We ran PBE on the (001) surface of rutile-type RuO₂ (film thickness 20.1 Å) (remark: doubtful: it includes the strain energy of another functional's geometry) and found that its specific surface energy is 1.7 J/m². When a Ti substitutional on vanadium (Ti_V) in WV in Cmmm, #65 (12.5% Ti-doped) is calculated with PBE, the mean density of states in a window of roughly ±0.4 eV centred on E_F is 0.962 states/eV per atom. When the (112̄0) surface of ordered PbS₀.₅Se₀.₅ in R3̄m, #166 (film thickness 6.5 Å) is calculated with PBE, the average nearest-neighbour interatomic distance is 2.939 Å, the separation of the film's two opposite outermost atomic planes is 4.299 Å and the shortest interatomic distance d_min is 2.901 Å. When zinc-blende BSb is calculated with r²SCAN, the formation energy from the elements is 0.3 eV atom⁻¹. When the (112̄0) surface of MnCdSe₂ in R3m, #160 (film thickness 8.6 Å) is calculated with PW91, the EA is 4.4 eV. We ran r2SCAN+D3(BJ) on a Sb substitutional on Se (SbSe) in ordered CdS₀.₅Se₀.₅ in R3m, #160 (25% Sb-doped) and found that its calculated width of the largest electronic gap close to E_F is 0.349 eV and its calculated ε(lowest unoccupied) − ε(highest occupied) is 0.000 eV. When InAl₄ScN₆ in C2/m, #12 is calculated with SCAN, the hole eff. mass (directional harmonic avg.) is 0.486 m_e. When the (10-10) surface of AgLiCl2 in R-3m (6.4 Å film) is calculated with PET-MAD-S 1.6 (machine-learned potential), the specific surface energy is 0.4 J/m². When Li₅NCl₂ in R3̄m, #166 is calculated with PBEsol, the V/N is 13 Å^3/atom. We ran MACE-MPA-0+D3(BJ) (machine-learned potential) on a 2D sheet of MoSTe in Cm, #8 (1L nanosheet) and found that its formation energy from the elements is -0.5 eV atom⁻¹. When the (100) surface of RuTiO₄ in P4̄2₁m, #113 (film thickness 7.0 Å) is calculated with LDA, the mean density of states in a window of roughly ±0.2 eV centred on E_F is 0.769 states/eV per atom. When the (110) surface of WGe2 in I4/mmm (9.4 Å film) is calculated with PBE, the specific surface energy is 1.6 J/m². We ran PBE+D3(BJ) on W₂V₂S₇Se in Pm, #6 and found that its theoretical density is 6.216 g cm⁻³, its average nearest-neighbour interatomic distance is 2.369 Å, its cell length a is 5.488 Å, its cell parameter along the b axis is 3.163 Å, its unit-cell parameter c is 11.90 Å and its interaxial angle β in the conventional cell is 90.28 degrees. When ordered Sn₀.₂₅Si₀.₂₅Ge₀.₅ in P3m1, #156 is calculated with PBEsol, the mean density of states in a window of roughly ±0.4 eV centred on E_F is 0.120 states/eV per atom and the mixing energy relative to SnSi₃ and SnGe₃ in the P3m1 structure is 6.656 meV per atom. When a 2D sheet of ordered GaSe₀.₂₅S₀.₇₅ in Cm, #8 (1L nanosheet) is calculated with PBEsol+D3 (remark: doubtful), the ionization energy is 6.1 eV. We ran HSE06 on neutral Mg on the S site (MgS) (next to 6 Mg) in ZnMg₅S₆ in C2/m, #12 (24 atoms/cell) (remark: doubtful) and found that its calculated width of the largest electronic gap close to E_F is 1.475 eV and its M_tot per cell is 0.018 μ_B.